DFT results

compound; symmetry; theory; net spin moment [μB/atom]
tetragonal CaVIrGe2; I-4m2; HISS; 0.40